At the B2GP-PLYP-D3(BJ)//ωB97X-D3(BJ) level, gas-phase CH₃⁺ formation via e⁻ + NiPr → CH₃CHN + CH₃⁺ + 2e⁻ (parent molecule: isopropylnitrene) (remark: not checked against measurements) shows a thermochemical threshold energy at 0 K of 10.58 eV.
At the PBEsol ΔSCF on r2SCAN+rVV10 geometries level, a C atom (bonded to 3 H and Si; C-Si 1.88 Å) of intact adsorbed SiMe2(NMe2)2 on bare α-Al2O3(0001) (coverage 0.73 per nm²) (remark: its lab check passed, but had no case like this; at best metastable, as a reacted form is lower) shows a core-level C 1s binding energy (from the vacuum level of the adsorbate-free surface, calibrated to one measured line) of 290.41 eV.
At the scalar-relativistic MP2 level, an isolated neutral Kr–Ba atom pair (lowest-lying state found, measured from the free-atom dissociation limit) (remark: not checked against measurements) shows an interaction energy (0.9 Å apart) of 391.7 eV, an interaction energy (1 Å apart) of 265.7 eV, an interaction energy (1.1 Å apart) of 186.1 eV, an interaction energy (1.2 Å apart) of 132.7 eV, an interaction energy (1.3 Å apart) of 94.92 eV and an interaction energy (1.4 Å apart) of 68.77 eV.
According to harmonic transition-state theory on r2SCAN+rVV10//rev-vdW-DF2, the reaction Mo((CH3)3CN)2(N(CH3)2)2* → Mo((CH3)3CN)2(N(CH3)2)* + N(CH3)2* on Mo(110) precovered with 1.7 N(CH3)2 per nm² (simulation cell of 1.75 nm² in the surface plane) (remark: the same calculation in rev-vdW-DF2 missed its lab check on clean surfaces' barriers; may be too fast, as any rise to the separated fragments isn't counted) has a log10 of the forward rate constant in s⁻¹ (200 °C) of 11.5, a log10 of the forward rate constant in s⁻¹ (300 °C) of 11.8, a log10 of the forward rate constant in s⁻¹ (400 °C) of 12.0 and a log10 of the reaction probability per collision from the gas (300 °C, if the layer doesn't block it) of 0.0.
At the B3LYP-D4/C-PCM level, the first transition state in the aqueous cleavage of the Ti-N bond of TiF3-NH2 (a cluster model of the oxidised surface of a nitride of Ti) by HF with H3O⁺ (3 further explicit waters, etchant at 1 mol/L, its parts already together, a path on which the metal first binds the new group; at this point: Ti-F forms and H transfer) shows a Ti-N distance (bond to the leaving group) of 2.171 Å, a magnitude of the imaginary frequency of 88 cm-1, a Ti-F distance (forming bond) of 2.927 Å and an angle between the forming bond and the bond to the leaving group of 71 degrees.
At the PBEsol ΔSCF on r2SCAN+rVV10 geometries level, an N atom (in C6H18HfN3; bonded to 2 C and Hf; one of 2 alike) of the adsorbed product of the step O-H* + Hf(NMe2)4 → O-Hf(NMe2)3* + HNMe2 on amorphous InGaZnO4 with 6.9 OH per nm² (coverage 0.86 per nm²) (remark: its lab check passed, but had no case like this; one small patch, and a learned potential made the glass; the surface is metastable, as it has a lower form; the product may have lower forms) shows a core-level N 1s binding energy (from the vacuum level of the adsorbate-free surface, calibrated to one measured line) of 402.52 eV.
According to ωB97X-D3(BJ), the gas-phase reaction Hf(CH3O)(MeCp)2(CH3) + cyclo[NHSiH2NHSiH2] → Hf(NHSiH2NHSiH2OCH3)(MeCp)2(CH3) (second reactant: a molecular model of a silazane ring of two Si; surface modeled: silicon nitride) has a Hf-O distance (reacting bond in the first reactant) of 1.95 Å, a Hf-O Mayer bond order (reacting bond in the first reactant) of 1.03 and a Hirshfeld charge on the Hf in the first reactant of 0.56 e.
According to a collision-limit estimate on PBE0-D3(BJ), the gas-phase reaction Ir(Me-amd)(cod) → Ir(cod) + Me-amd (Me-amd: N,N'-dimethylacetamidinato, cod: 1,5-cyclooctadiene) (remark: not checked against measurements) has a log10 of an upper bound on the high-pressure rate constant in s⁻¹ (200 °C) of -29.1, a log10 of an upper bound on the high-pressure rate constant in s⁻¹ (300 °C) of -20.4 and a log10 of an upper bound on the high-pressure rate constant in s⁻¹ (400 °C) of -14.2.
According to r2SCAN-D4//ωB97X-D3(BJ), gaseous Si(vinyl)⁻ (triplet, anion of: vinylsilicon) (remark: the singlet is spin-contaminated, so the true gap is probably about twice this) has an electronic energy of the singlet relative to the triplet of 0.14 eV.
At the r²SCAN level, a regular Si-Si bond with added S near the interface of nitrided SiO2 on Si(001) (1.2 Å into the Si from interface 1) (remark: one site in one model; not checked against measurements) shows a binding energy (positive if bound) relative to a free S atom (charge 0 before and after) of 3.41 eV, a binding energy (positive if bound) relative to a free S atom (Fermi level at the VBM of Si) of 3.41 eV, a binding energy (positive if bound) relative to a free S atom (Fermi level at mid-gap of Si) of 3.41 eV and a binding energy (positive if bound) relative to a free S atom (Fermi level at the CBM of Si) of 3.41 eV.
At the RPBE//rev-vdW-DF2 level, cleavage of hydrogen from surface-bound CH₃CH₂CH, with CH₃CH₂C and H both staying adsorbed, on Al₃Ta(110) terminated by aluminum (remark: not checked against measurements) shows a reaction energy (each species adsorbed separately) of 0.73 eV.
At the r2SCAN+rVV10 level, the coincidence interface of Si-terminated CoSi2(111) with Ti(0001) (coincidence lattice with 7:12 surface cells, θ = 10.9°, ε(Ti) = -2.2%, -2.2%) (remark: the same calculation in r2SCAN missed its lab check; an idealized interface; the partner has distorted; the interface was relaxed in a higher electronic state; its electronic or magnetic state is unsure) shows a work of adhesion of 4.55 J/m².
At the PBEsol + harmonic transition-state theory on rescaled r2SCAN geometries and vibrations level, N migration by the interstitial mechanism in Rh (space group Fm-3m) (under 1 bar of N2, as if the solution stayed dilute and no compound formed) (remark: the same calculation in r2SCAN missed its lab check on diffusivities) shows a log10 of the permeability in atoms/(m s) (100 °C) of -21.9, a log10 of the permeability in atoms/(m s) (400 °C) of -4.0 and a log10 of the permeability in atoms/(m s) (800 °C) of 4.3.
According to HSE06 ΔSCF on r2SCAN geometries, F on O's site next to a vacancy of O in Si2N2O (space group Cmc21) (charge -1, atom: F with 1 Si at 1.77 Å, part of the defect) (remark: such values missed their lab check, which had only other elements) has a core-level F 1s binding-energy shift (relative to F on O's site at charge +1) of -5.91 eV.
At the rev-vdW-DF2//r2SCAN+rVV10 level, the etch step (*Si)2(*SiF)Si• + Cl2(g) → (*Si)2(*SiF)SiCl + Cl(g) (the dangling bond taking Cl from Cl2) on Si(100)-(2×1), with one F on each dimer atom (1.18 nm² cell) (remark: not checked against measurements; other bonds change too; the path was followed in a higher electronic state) shows a desorption energy of the gaseous product of 1.84 eV.
At the r2SCAN ΔSCF on HSE06 geometries level, an added F atom (bonded to 1 Si at 1.58 Å; 0.6 Å into the amorphous SiO2 from the interface) at a Si dangling bond (backed by three C) with added F (charge +1; spin moment 1 μB; at the interface) in a stack of SiO2 on 4H-SiC(11-20) (remark: atoms' shifts narrowly missed their lab check; one small model of the interface; the mean of any spin-split line; includes a wider rearrangement of the stack) shows a core-level F 1s binding energy (from the valence band maximum of 4H-SiC, calibrated to one measured line) of 685.21 eV.
According to CCSD(T)//ωB97X-D3(BJ), gaseous C2F4 (name: tetrafluoroethylene) (remark: the ion is at best metastable) has an adiabatic electron affinity of -0.09 eV.
According to r2SCAN-D4//PBE0-D3(BJ), the gas-phase reaction Ca(iPr-fmd)2 → Ca(iPr-fmd) + iPr-fmd (iPr-fmd: N,N'-diisopropylformamidinato) (remark: not checked against measurements) has a bond dissociation enthalpy at 298 K of 422.3 kJ/mol.
According to r²SCAN, solute Al atoms in titanium diboride (space group P6/mmm) (element-rich limits at μ_i = μ_i(pure element) or where a vacancy formation energy reaches zero, other compounds neglected) (remark: not checked against measurements; may not be converged with the cell's size; this route is in doubt) has an equilibrium activation energy of diffusion as an interstitial, from its most stable site (Ti-rich) of 9.00 eV and an equilibrium activation energy of diffusion as an interstitial, from its most stable site (B-rich) of 11.94 eV.
According to HSE06 on r2SCAN+rVV10 geometries, wurtzite-type Al₀.₆₇Sc₀.₃₃N with indium substituted on 8.33% of the cation sites (stress-free, one Al₂₈Sc₁₆In₄N₄₈ SQS, most favourable unconstrained ferroelectric reversal path identified in a cell of 48 f.u.) (remark: not checked against measurements) has a switching barrier of 64.4 meV per formula unit.
At the scalar-relativistic r2SCAN level, an isolated neutral F–K atom pair (lowest state found, impact parameter b = 0, vs. E_cm) (remark: not checked against measurements) shows a distance of closest approach (at 1 eV) of 1.472 Å, a distance of closest approach (at 3 eV) of 1.407 Å, a distance of closest approach (at 10 eV) of 1.248 Å, a distance of closest approach (at 30 eV) of 1.010 Å, a distance of closest approach (at 100 eV) of 0.767 Å and a distance of closest approach (at 300 eV) of 0.574 Å.
At the r2SCAN+rVV10 level, a substrate-free Hf₀.₅Zr₀.₅O₂ film 5 cation layers thick, cut parallel to the (010) plane of the monoclinic P21/c crystal (plane-by-plane Hf/Zr ordering, uncovered surfaces) (remark: not checked against measurements; it may have no barrier to the lower form; only metastable) shows an effective coordination number in cation layer 1 (counted from the face with the higher vacuum level) of 5.3, an effective coordination number in cation layer 2 (counted from the face with the higher vacuum level) of 6.5, an effective coordination number in cation layer 3 (counted from the face with the higher vacuum level) of 6.6, an effective coordination number in cation layer 4 (counted from the face with the higher vacuum level) of 6.7 and an effective coordination number in cation layer 5 (counted from the face with the higher vacuum level) of 5.1.
At the RPBE ΔSCF on r2SCAN+rVV10 geometries level, a surface Ru atom (bonded to 9 Ru, and to O of the adsorbate; 1.2 Å below the adsorbate-free surface's top heavy atom) beside intact adsorbed MeSO3H on Ru(0001), with a quarter layer of O in hcp hollows (2×2) (coverage 0.99 per nm²) (remark: its lab check passed, but had no case like this; at best metastable, as a reacted form is lower) shows a core-level Ru 3d5/2 binding energy (from the Fermi level, calibrated to one measured line) of 279.73 eV and a core-level Ru 3d5/2 binding-energy shift (relative to the substrate's own line) of -0.26 eV.
According to r2SCAN+rVV10, a rearranged form of bare β-Si3N4(0001), after replacing 2.0 N per nm² by 3 F each (1.50 nm² cell) (remark: a rebuilt layer, which a real surface needn't reach) has a shift of the vacuum level from the unmodified surface (against the potential deep in the slab) of 0.74 eV.
According to ωB97M(2) with measured sublimation enthalpies and rev-vdW-DF2's formation energy of the solid, the reaction Ru(chd)(CO)3(g) + SiHCl3(g) → RuSi(s) + C6H6(g) + 3 CO(g) + 3 HCl(g) (chd: 1,3-cyclohexadiene) (remark: the same calculation in ωB97M-V missed its lab check) has a reaction enthalpy at 298 K of 3.01 eV.
According to ωB97M-V//ωB97X-D3(BJ), the gas-phase dissociative ionization e⁻ + RuOF4 → RuOF3⁺ + F + 2 e⁻ (remark: not checked against measurements) has a thermochemical threshold energy at 0 K of 13.91 eV.
According to PBE0-D3(BJ)//ωB97X-D3(BJ), the gas-phase ion-pair formation e⁻ + HCOOMe → O2CH⁻ + CH3⁺ + e⁻ (parent molecule: methyl formate) (remark: not checked against measurements) has a thermochemical threshold energy at 0 K of 10.32 eV.
According to r²SCAN, a pair made of the nitrogen self-interstitial and the nitrogen self-interstitial in wurtzite gallium nitride (space group P6₃mc) (lowest-energy configuration for each charge state) (remark: not checked against measurements) has a lowest principal value of the elastic dipole (positive if it expands the crystal) (charge +1, Fermi level at the valence band top) of 9.1 eV, a middle principal value of the elastic dipole (positive if it expands the crystal) (charge +1, Fermi level at the valence band top) of 19.9 eV and a highest principal value of the elastic dipole (positive if it expands the crystal) (charge +1, Fermi level at the valence band top) of 44.4 eV.
According to r2SCAN-D4//ωB97X-D3(BJ), the reactant adduct in the vapor-phase protolysis step WCl₅ + HCOOH → W(HCOO)Cl₄ + HCl (2S+1 = 2) (remark: not checked against measurements; strong spin-orbit coupling is left out) has an enthalpy at 298 K relative to the separated reactants of -85.4 kJ/mol.
At the RPBE ΔSCF on r2SCAN+rVV10 geometries level, a C atom (in C6H5CoO; bonded to O and Co, and to Ir of the surface) of the adsorbed product of the step CoCp(CO)2 → Co(C5H5)(CO)* + CO* on Ir(111) (clean surface) (at a coverage of 0.98/nm²) (remark: not checked against measurements; the product may have lower forms) shows a core-level C 1s binding-energy shift (relative to C bonded to O and Co in gaseous CoCp(CO)2, after adding the adsorbate-free surface's work function) of -1.64 eV.
At the PBE0-D3(BJ)//ωB97X-D3(BJ) level, gaseous SO2 (name: sulfur dioxide) (remark: this method's mean absolute error is over its lab check's limit) shows an adiabatic electron affinity of 1.30 eV.
At the LDA level, polar orthorhombic (Pca21) Hf0.5Zr0.5O2 with Ce on 18.8% of the cation sites (stress-free, one quasi-random Hf13Zr13Ce6O64 cell, lowest unconstrained path found for polarization reversal in 32 formula units) (remark: not checked against measurements) shows a switching barrier of 10.4 meV per formula unit.